compound  symmetry  functional  remark  formation energy [eV/atom]  experimental value
Ca3NAs  P63/mmc, hexagonal  WC  doubtful: it includes the strain energy of another functional's geometry  -1.09  -
Sn2ZrS3Te3  P3m1, trigonal  optB88-vdW  -  -0.61  -
Ba2Au2Ag2SnGe3  C2, monoclinic  PET-OMat-S (machine-learned potential)  -  -0.45  -
zinc-blende magnesium sulfide  -  r²SCAN+rVV10  -  -1.69  MgS (Fm-3m): formation enthalpy -346 kJ/mol (298.15 K)
InAlSb2  P4/mmm  r²SCAN  doubtful: it relaxed to a cell whose proportions differ from the given one's by over 8%  0.20  -
LiClF  I4/mmm, tetragonal  GGA-PBEsol  -  -1.81  -
chalcopyrite Ga0.5Al0.5As  I-42d, tetragonal  optB88-vdW  -  -0.48  -
TiTaRuAl5  P4/mmm, tetragonal  SevenNet-l3i5 (machine-learned potential)  -  -0.32  -
TiIr  Pm-3m, cubic  GGA-PBEsol  -  -0.75  -
SrMg3Cu2  P6/mmm  PET-OMat-S (machine-learned potential)  -  -0.08  -
In3GaTeSeS2  Cm  HSE06+D3(BJ)  -  -0.59  -
TiSi2C3  P3m1  r²SCAN  -  -0.30  -